{"compound": "2H-WSe2", "space_group": "P63/mmc", "system": "Nb on W's site next to O on Se's site, 2H polytype, at the measured lattice, charge -1, atom: O with 2 W at 2.06 Å and 1 Nb at 2.11 Å, part of the defect", "method": "PBEsol ΔSCF on r2SCAN geometries", "remark": "such values missed their lab check", "O 1s BE shift referenced to the oxygen-on-selenium defect with charge 0 [eV]": -0.64}
{"compound": "reaction 2 Ni(iPr-dad)2(g) + 3 Al(CH3CH(CH2)CH3)3(g) → Ni2Al3(s) + 9 CH3C(CH2)CH3(g) + 8 CH3CCH(g) + 8 HCN(g) + 33/2 H2(g)", "system": "iPr-dad: 1,4-diisopropyl-1,4-diazabutadiene", "method": "optB88-vdW//rev-vdW-DF2", "remark": "this method missed its lab check, putting depositions too far uphill", "electronic reaction energy ΔEr [eV]": 35.56, "ΔrG at 200 °C, pi = 1 bar for every gas [eV]": 3.69, "ΔrG at 300 °C, pi = 1 bar for every gas [eV]": -1.85, "ΔrG at 400 °C, pi = 1 bar for every gas [eV]": -7.42}
{"compound": "diffusion of the substitutional Mn–Ru-vacancy pair along the Σ3 (112)[1-10] STGB of CsCl-type RuAl", "method": "RPBE", "remark": "not checked against measurements; a path might leave an antisite behind", "diffusion barrier along [11-1] [eV]": 2.77, "lowest-direction migration energy relative to bulk [eV]": 0.02, "migration barrier in the easiest direction minus the bulk's, plus the segregation energy [eV]": -0.31}
{"compound": "amorphous Ga-Zn oxide (Ga:Zn = 2:1)", "system": "Ga atom (bonded to 4 O; 3.18 Å from the defect) at interstitial H (charge -1; as a hydroxyl; nearest metals Ga at 2.4 Å, Zn at 2.5 Å, Zn at 2.7 Å, Ga at 3.2 Å and Ga at 3.2 Å)", "method": "LAK on r2SCAN geometries", "remark": "such values missed their lab check; a learned potential made the glass; metals trap two of the electrons", "gallium-71 quadrupolar coupling C_Q [MHz]": -15.4}